Simulation summary

| Formula | Symmetry | Case | Method | Remark | Volume [Å³ per atom] |
|---|---|---|---|---|---|
| K5AgO2Se | P4/mmm, No. 123 | -1% [001] uniaxial strain | DFT-HSE06 | - | 29 |
| PtPd2Ga | P4/mmm, No. 123 | - | PET-OMat-S (machine-learned potential) | - | 15 |
| Sr2Sc2O5 | P4/mmm, No. 123 | -1% [100] uniaxial strain | vdW-DF2 | - | 15 |
| LiLa2FeO6 | R-3 | -0.75% uniaxial strain along [0001] | DFT-r2SCAN | not the ground state | 11 |